Calculated properties

When a neutral In self-interstitial (In_i) in Y3Pt2AgIn3 (P31m, #157) (simulation box of 27 atoms) is calculated with r2SCAN, the density of states N(E) averaged over approximately E_F ± 0.4 eV is 0.390 states/eV per atom.

We ran r2SCAN on a Pb substitutional on In (PbIn) in a sheet of InSbSe3 (dopant: Pb, 14.3%) (remark: doubtful) and found that its electron affinity is 5.4 eV.

We ran r2SCAN on the (101) surface of CaY5Ru4 (P4/mmm) (10.0 Å film) and found that its surface formation energy is 1.6 J/m^2.

When Zr3Ta2AlC2 (P3m1, #156) is calculated with HSE06, the density of states N(E) averaged over approximately E_F ± 0.4 eV is 0.487 states/eV per atom.